DFT results

| Formula | Symmetry | Method | Lowest optical phonon frequency at Γ (imaginary shown as negative) [1/cm] | Phonon resistivity ρph perpendicular to c at room temperature [μΩ cm] | ρph(300 K) along c [μΩ cm] | Dimensionless electron–phonon coupling λel-ph | Electronic mean free path ℓ at room temperature [nm] |
|---|---|---|---|---|---|---|---|
| ZrPd2Mg | P63/mmc, #194 | PBEsol | 67.97 | 28.01 | 19.05 | 0.351 | 5.957 |